Computed values

C DB with three Si nearest neighbours near the interface of SiO2/4H-SiC, polar faces, 0.8 Å into the 4H-SiC from interface 2, the C face, (000-1), of 4H-SiC against SiO2, total charge 0, reaction: C• + H2O → C-OH + H
functional: HSE06 + transition-state theory with a kT/h prefactor
remark: one path at one site in one model; the released atom ends up bonded, not free; an end point may not be fully relaxed; not checked against measurements
common logarithm of the zero-point-corrected back-reaction rate in s⁻¹ at 125 °C: 4.4
common logarithm of the zero-point-corrected back-reaction rate in s⁻¹ at 400 °C: 8.1

gallium(III) phosphide [F-43m], 1/2[1-10](111) slip, in the shuffle set, with 10×10²⁰ free holes per cm³
functional: r²SCAN
magnitude of the slip vector: 3.855 Å

aqueous oxidation of the Si-H bond of Si(SiH3)(PH2)(OH)-H (a cluster model of silicon with phosphorus) by HO2⁻, 3 further explicit waters, etchant at 1 mol/L, multistep oxidation
functional: ωB97M-V/SMD//B3LYP-D4
remark: this method missed its lab check; probably too high, as this functional overestimates saddles with a long O-O bond
electronic energy of the second transition state relative to the separated reactants (H-O forms, Si-H breaks, O-O breaks and H transfer): -6.7 kJ/mol

uncovered (110) face of molybdenum, O atom (bonded to C and Si, and to 2 Mo of the surface) of intact adsorbed Si(OEt)4, coverage 0.89 per nm²
functional: RPBE ΔSCF on r²SCAN+rVV10 geometries
remark: its lab check passed, but had no case like this; partly dissociated, with a bond stretched by over 18%
O 1s binding energy (referenced to the Fermi level, calibrated to one measured line): 531.97 eV